crystal; space group; case; method; result
AuNi3Pb4Zr4; P-43m; -; anisotropic Eliashberg theory in r2SCAN; r2SCAN superconducting critical temperature from the anisotropic Eliashberg equations 0.0 K
MgMo2CH4; R-3m; -; r2SCAN meta-GGA; "ρ 5.75 g/cc; cohesive energy 3.74 eV atom⁻¹; Fermi-level density of states 0.368 per eV per atom"
PPd; P6_3/mmc; -; r2SCAN meta-GGA; E_f -0.3 eV atom⁻¹
GeSbZr; P4/nmm; -; phonons alone in PBEsol, at 300 K; electron MFP at 300 K 10.2 nm
Gd2I4S2Sn; C2/m; -; r2SCAN+rVV10; E_f -1.4 eV atom⁻¹
P2PtSi3; P1; -; HSE06 hybrid DFT; calculated Eg^dir 1.71 eV
B4CoRhY2; Pmn2_1; -; r2SCAN, from the Fermi surface; average plasma frequency 0.95 eV
KGeCl2F; P21/m; -; r2SCAN+rVV10; net magnetic moment μ 0.0 μ_B/atom
β-platinic oxide; -; temperature: 600, doping: 21; r2SCAN meta-GGA; calculated band gap with SOC (negative for band overlap) 0.86 eV
BK2NaP2; C2/m; -; r2SCAN+rVV10; "ρ 1.81 g/cc; energy relative to competing phases -7 meV per atom; cohesive energy 3.26 eV atom⁻¹"
RuTeZr; F-43m; -; r2SCAN+rVV10; "ρ 8.61 g/cc; energy relative to competing phases -61 meV per atom; cohesive energy 5.89 eV atom⁻¹"
GaHfMo8; R-3m; -; DFT-LDA; "inverse absorption coefficient α⁻¹ at 30.4 nm from time-dependent density functional theory 5.7 nm; inverse absorption coefficient α⁻¹ at 58.4 nm from time-dependent density functional theory 7.2 nm; reflectivity at 30.4 nm (TDDFT) 4.45 %; reflectivity at 58.4 nm (TDDFT) 29.3 %"